First-principles data

With DD-PBE0 on HSE06 geometries, we obtain for the C_O–Ti_Zr center in m-ZrO2 (charge -1, spin 1/2, on the O site with 4 Zr at a mean 2.21 Å, about C1 symmetry, nucleus: Zr with 6 O at 2.04 to 2.30 Å and 1 C at 2.35 Å, 2.35 Å from the atom with the most spin) (remark: not checked against measurements; this charge is never the stable one) a ⁹¹Zr nuclear quadrupole coupling constant (NQCC) of -22.5 MHz.
Calculations on the Si_Hf–W_Hf center in ordered Hf0.5Zr0.5O2 (Pc) (polar orthorhombic phase, Hf and Zr in alternate (001) planes, charge 0, spin 1, about C1 symmetry, nucleus: Zr with 7 O at 2.06 to 2.26 Å, 3.35 Å from the atom with the most spin) with PBEsol on HSE06 geometries (remark: not checked against measurements) yield a ⁹¹Zr nuclear quadrupole coupling constant (NQCC) of -19.4 MHz.
With r2SCAN on HSE06 geometries, we obtain for P on Si's site next to a vacancy of O in ZrSiO4 (I41/amd) (charge 0, spin 1/2, about Cs symmetry, nucleus: Zr with 7 O at 2.12 to 2.28 Å, 3.67 Å from the atom with the most spin) (remark: not checked against measurements) a ⁹¹Zr nuclear quadrupole coupling constant (NQCC) of -47.2 MHz.